Computed values

Task: estimate the r2SCAN+U+rVV10 result for VNpI6 in P-31m.
Answer: magnetic moment 0.00 μB/atom

Task: estimate the r2SCAN+rVV10 result for MnBa4As4 in P42/nmc.
Answer: nearest neighbours (Mn–As) 2.45 Å and nearest neighbours (Ba–Mn) 3.35 Å